{"formula": "GaAl3P4", "sg": "P-43m, no. 215", "case": "substitutional Si on the P site, an ordered alloy", "xc": "DFT (r2SCAN)", "net atomic charge of Si from Bader analysis, defect charge state +1 [e]": -1.33, "net atomic charge of Si from Bader analysis, defect charge state 0 [e]": -1.51, "net atomic charge of Si from Bader analysis, defect charge state -1 [e]": -1.86}